Crystal & System & Functional & Remark & Distance from Hf to its nearest bonded O neighbour [Å] & Distance from Hf to its farthest bonded O neighbor [Å] & Hf–N(ads) bond length [Å] \\
\hline
hydroxylated m-HfO$_{2}$($\bar{1}$11) slab with 2.3 singly coordinated and 2.3 bridge-bonded OH groups per nm² of surface & surface Hf atom (bonded to 6 O, and to N of the adsorbate; 1.5 Å below the adsorbate-free surface's top heavy atom) beside the adsorbed product of the step O-H* + O-Zr(C5H5)(NMe2)2* → (O)2Zr(C5H5)(NMe2)* + HNMe2 (earlier: ZrCp(NMe2)3 binds at O-H and loses NMe2 as HNMe2), θ = 0.76 nm⁻² & r²SCAN+rVV10 & the product may have lower forms & 2.10 & 2.19 & 2.32 \\